DFT results

| Formula | Space group | System | Functional | Remark | Result |
|---|---|---|---|---|---|
| NaCl-type hafnium carbide | - | point defect $\mathrm{Rh_{Hf}}$, substitution level 1/16 | PBEsol | - | density of states within about 0.4 eV of the Fermi level 0.235 states/eV per atom |
| CaRh$_3$Ga$_2$ intermetallic | P6/mmm, #191 | neutral point defect $\mathrm{H_{i}}$, cell size N$_{atoms}$ = 36 | HISS | - | density of states within about 0.4 eV of the Fermi level 0.349 states/eV per atom |
| FeNb$_2$Te$_6$ (iron niobium telluride) | C2/m, #12 | - | r2SCAN+rVV10 | - | density of states within about 0.4 eV of the Fermi level 0.381 states/eV per atom; spin polarisation near the Fermi level -0.75 %; largest spin moment on one atom 2.849 μB |
| MgAgZn$_2$ intermetallic | I$\bar{4}$m2, #119 | neutral point defect $\mathrm{V_{Zn}}$ (site 1 of 2), cell size N$_{atoms}$ = 32 | PBEsol | doubtful | density of states within about 0.4 eV of the Fermi level 0.270 states/eV per atom |
| TiRu$_3$Al$_2$ intermetallic | P4/mmm, #123 | neutral point defect $\mathrm{Ti_{Al}}$, cell size N$_{atoms}$ = 24 | r2SCAN | - | density of states within about 0.4 eV of the Fermi level 0.547 states/eV per atom |
| ordered PtNiGe$_{1.25}$Si$_{0.75}$ | Cm, #8 | neutral point defect $\mathrm{Pt_{Ge}}$ (site 1 of 4), cell size N$_{atoms}$ = 32 | LDA | - | density of states within about 0.4 eV of the Fermi level 0.354 states/eV per atom |
| Ta2VCo3 | P63/mmc | - | GAM | - | density of states within about 0.4 eV of the Fermi level 1.268 states/eV per atom |
| Sr$_2$CoO$_2$Cl$_2$ | I4/mmm, #139 | - | PBEsol | doubtful: two programs disagree under PBEsol | density of states within about 0.4 eV of the Fermi level 0.424 states/eV per atom |
| Sn$_2$Si$_5$C | Pm, #6 | point defect $\mathrm{Al_{C}}$, substitution level 1/4 | TM | - | density of states within about 0.4 eV of the Fermi level 0.188 states/eV per atom |
| AuAl intermetallic | Pnma, #62 | - | MS-PBEl | - | density of states within about 0.4 eV of the Fermi level 0.233 states/eV per atom |
| RuRhAlSi | F-43m | neutral Al-on-Si antisite, 32-atom cell | SCAN | - | density of states within about 0.4 eV of the Fermi level 0.245 states/eV per atom |
| ScRhCu$_4$ intermetallic | F$\bar{4}$3m, #216 | - | r2SCAN | - | density of states within about 0.4 eV of the Fermi level 0.595 states/eV per atom |
| Ca$_2$Y$_3$S$_6$ (calcium yttrium sulfide) | C2/m, #12 | neutral point defect $\mathrm{Xe_{i}}$, cell size N$_{atoms}$ = 33 | HISS | - | density of states within about 0.4 eV of the Fermi level 0.201 states/eV per atom |
| ordered Hf$_{0.5}$Ti$_{0.5}$NiGe$_2$ | P4mm, #99 | neutral point defect $\mathrm{Hf_{Ni}}$, cell size N$_{atoms}$ = 32 | HSEsol | - | density of states within about 0.4 eV of the Fermi level 0.401 states/eV per atom |
| Sr$_3$La$_3$ScSe$_8$ (strontium lanthanum scandium selenide) | R$\bar{3}$m, #166 | neutral point defect $\mathrm{V_{La}}$, cell size N$_{atoms}$ = 30 | PBEsol | - | density of states within about 0.4 eV of the Fermi level 0.193 states/eV per atom |
| SrAu2In | P63/mmc | neutral H interstitial, 32-atom cell | HSE06 | - | density of states within about 0.4 eV of the Fermi level 0.355 states/eV per atom |
| U$_2$Fe$_2$Sn intermetallic | P4/mbm, #127 | point defect $\mathrm{In_{Sn}}$, with 25% indium | PBEsol | doubtful: the average over energy may be far from the value at the Fermi level itself, and can even change the other way | density of states within about 0.4 eV of the Fermi level 1.358 states/eV per atom |
| Ba$_2$TiFeO$_6$ (barium titanium iron oxide) | Fm$\bar{3}$m, #225 | neutral point defect $\mathrm{V_{Ti}}$, cell size N$_{atoms}$ = 40 | r2SCAN | - | density of states within about 0.4 eV of the Fermi level 0.422 states/eV per atom; spin polarisation near the Fermi level -4.13 %; net spin moment of the cell 12.27 μB; largest spin moment on one atom 2.583 μB |
| Zr$_2$Nb$_2$CN | P4mm, #99 | - | LDA | - | density of states within about 0.4 eV of the Fermi level 0.751 states/eV per atom |
| BaLaAl2O6 | Fm-3m | neutral La vacancy, 40-atom cell | AM05 | - | density of states within about 0.4 eV of the Fermi level 0.750 states/eV per atom |
| ScCoTiSi$_2$ (scandium cobalt titanium silicide) | C2/m, #12 | point defect $\mathrm{Fe_{Co}}$, substitution level 1/6 | LDA | - | density of states within about 0.4 eV of the Fermi level 0.674 states/eV per atom |
| GeSbTe3 | - | S substituting for Te (next to 1 Ge and 2 Sb) in a sheet, 4.17% S | HSE06 | - | density of states within about 0.4 eV of the Fermi level 0.416 states/eV per atom |
| MoPt$_4$ intermetallic | C2/m, #12 | - | r2SCAN | - | density of states within about 0.4 eV of the Fermi level 0.868 states/eV per atom |
| Sc$_5$Ge$_3$ (scandium germanide) | P6$_3$/mcm, #193 | point defect $\mathrm{Sb_{Sc}}$ (8-fold site), substitution level 1/20 | HSE06 | - | density of states within about 0.4 eV of the Fermi level 0.427 states/eV per atom |